* 4H-SiC:Ti (P63mc, [Ti] = 3.0×10²¹ cm⁻³, 6.25% of Si sites), periodic array of neutral dopants, site beside 4 C (quasi-cubic), at the undoped r2SCAN lattice, a competing form, moved to the site beside 4 C (hexagonal), site symmetry 3m: r2SCAN meta-GGA (remark: not checked against measurements) relative energy ΔE with respect to the lowest-energy configuration of site symmetry 3m 0.07 eV, average distance from Ti to its nearest neighbors 1.985 Å, minimum nearest-neighbor bond length d_min of Ti 1.981 Å, longest bond distance from Ti to its first coordination shell 1.996 Å, distance of Ti from the ideal lattice position 0.02 Å
* Ge(111), with one H on each top Ge atom, etch step (*Ge)GeBr3 + H2O(g) → *GeH + GeBr3(OH)(g) (H2O breaking the last Ge-Ge back bond), 1.25 nm² cell: transition-state theory on RPBE//r2SCAN+rVV10 (remark: r2SCAN+rVV10 missed its lab check on barriers; a barrierless path may exist; a lower path may exist) common logarithm of the rate in s⁻¹ per empty site for crossing the barrier from the gas at 1 Torr and 25 °C -29.1, common logarithm of the rate in s⁻¹ per empty site for crossing the barrier from the gas at 1 Torr and 250 °C -15.6, common logarithm of the rate in s⁻¹ per empty site for crossing the barrier from the gas at 1 Torr and 600 °C -8.3